First-principles data

Compound & Case & Functional & Remark & Initial-state adsorption energy Ead (negative for binding) [eV] & Reaction energy from separated reactants to product at the most favorable site found [eV] \\
\hline
a-SiO₂ with Si-CH₃ species at an areal density of 4.1 nm⁻² & etch step (*O)3Si(CH3) + HCl(g) → (*O)2SiCl(CH3) + *OH (HCl breaking the Si-O back bond), at the Si that starts bonded to O at 1.62, O at 1.64, O at 1.67 and C at 1.85 Å, whose 1.62 Å bond breaks, 1.45 nm² cell & rev-vdW-DF2//r²SCAN+rVV10 & not checked against measurements; one patch of a glass that a learned potential made; one site of one small amorphous model & -0.31 & -1.55 \\